- tetragonal rutile SnO2: r²SCAN O self-force constant along the softest principal axis 4.5 eV/Å², middle eigenvalue of the on-site force-constant matrix of O 16.4 eV/Å², largest eigenvalue of the on-site force-constant matrix of O 24.6 eV/Å²
- GaN, O incorporated on the N sublattice, defect charge of +1: GGA-PBEsol O self-force constant along the softest principal axis 10.3 eV/Å², middle eigenvalue of the on-site force-constant matrix of O 10.5 eV/Å², largest eigenvalue of the on-site force-constant matrix of O 10.5 eV/Å²
- monoclinic HfO2 [P21/c, No. 14], threefold-coordinated O site: GGA-PBEsol O self-force constant along the softest principal axis 4.8 eV/Å², middle eigenvalue of the on-site force-constant matrix of O 14.6 eV/Å², largest eigenvalue of the on-site force-constant matrix of O 26.2 eV/Å²
- diamond (C), substitutional O dopant, q = -1, 1 unpaired spin: r²SCAN (remark: rough, as its spin state depends on the k-points) O self-force constant along the softest principal axis 11.3 eV/Å², middle eigenvalue of the on-site force-constant matrix of O 27.8 eV/Å², largest eigenvalue of the on-site force-constant matrix of O 44.9 eV/Å²
- zincblende BN, O in an interstitial position, defect charge of -2: HSE O self-force constant (same in all directions) 46.8 eV/Å²
- zinc-blende GaP [F-43m], O on P's site, charge -1: GGA-PBEsol (remark: from a small supercell, whose images affect the defect strongly) O self-force constant (same in all directions) 3.7 eV/Å²
- 4H-SiC, O incorporated on the C sublattice, 4H structure, neutral O_C(h), off-center configuration: r²SCAN (remark: rough, as a distortion around the defect is nearly unstable) O self-force constant along the softest principal axis 6.1 eV/Å², middle eigenvalue of the on-site force-constant matrix of O 11.6 eV/Å², largest eigenvalue of the on-site force-constant matrix of O 25.6 eV/Å²
- InP, O incorporated on the P sublattice, defect charge of -1: GGA-PBEsol (remark: from a small supercell, whose images affect the defect strongly) O self-force constant (same in all directions) 5.2 eV/Å²